Simulation summary

compound & symmetry & case & method & remark & result \\
\hline
an isolated pair of neutral Mo and Ir atoms & - & lowest electronic state found, relative to the separate atoms & scalar-relativistic ωB97M-V & not checked against measurements; lacks spin-orbit coupling, which matters here & pair interaction energy at an interatomic distance of 1.8 Å -0.534 eV; pair interaction energy at an interatomic distance of 2 Å -2.326 eV \\
Si(100)-(2×1) surface with every surface dimer terminated by one F per atom & - & etch step (*Ge)SiF3 + *Ge-F → *Ge + *Ge + SiF4(g) (SiF4 leaving, with a neighbour's F; once the site has reacted with 2 F2; Ge in place of two of the site's Si neighbours), 1.18 nm² surface cell & r²SCAN+rVV10 & - & zero-point energy correction to the barrier height -0.02 eV; zero-point correction to the reaction energy to the separated products -0.02 eV \\
quartz (SiO2) & P3_221 & nitrogen on the oxygen site (N_O), charge +1, spin 1, about C1 symmetry, nucleus: O with 2 Si at 1.59 to 1.64 Å, 2.6 Å from the atom with the most spin & DD-PBE0 on HSE06 geometries & HSE06, which gave the structure, may spread the hole too far & Fermi contact hyperfine coupling a_iso of ¹⁷O -6.65 MHz; anisotropic part b of the ¹⁷O hyperfine interaction (A∥ = a_iso + 2b) -4.40 MHz; ¹⁷O C_Q -5.22 MHz; Voronoi spin population of the atom 0.048 electrons \\
CdMe2 adsorbed on hydroxylated α-Al2O3(0001), with 15.3 bridging OH per nm² & - & molecular adsorption, coverage 0.73 nm⁻² & rev-vdW-DF2//r²SCAN+rVV10 & not checked against measurements & electronic adsorption energy ΔE_ads, exothermic negative -0.56 eV \\